formula; system; theory; remark; shortest bond from adsorbate O to surface Ru [Å]; largest change in O-H bond length on adsorption [Å]; largest change in S-O bond length on adsorption [Å]; largest change in S-C bond length on adsorption [Å]
MeSO3H adsorbed on bare Ru(0001); undissociated, 0.99 molecules/nm²; r2SCAN+rVV10; at best metastable, as a reacted form is lower in r2SCAN+rVV10; 2.29; 0.055; -0.052; -0.015